PBE0-D3(BJ)//ωB97X-D3(BJ) predicts that the gas-phase dissociative electron attachment e⁻ + CoOCl2 → CoCl2⁻ + O (remark: not checked against measurements) has a thermochemical threshold at 0 K of -0.76 eV.
CCSD(T)//ωB97X-D3(BJ) gives the O⁻ + VCl2⁺ ion-pair channel of gas-phase VOCl2 under electron impact (remark: not checked against measurements; some of this molecule's thresholds have a large triples correction) a thermochemical threshold at 0 K of 13.76 eV.